Simulation summary

Within LDA, rhombohedral Cu₂Zn₃ (R3̄m, No. 166) (constrained to the Pd₂Zn₃ lattice) is found to have a DOS within ~0.2 eV of E_F of 0.237 states/eV per atom. tetragonal Ag₂Au₃Zn (P4/mmm, No. 123) was studied in PBEsol, where its compression modulus equals 145 GPa. orthorhombic La₂PtCu (Amm2, No. 38) ((100)-plane biaxial strain: -1.2%) was studied in HSE06, where its cell volume per atom equals 25 Å3/atom. triclinic BaAuO₄ (P1̄, No. 2) was studied in LAK (remark: doubtful), where its m_h* (harmonic average over directions) equals 2.451 m_e.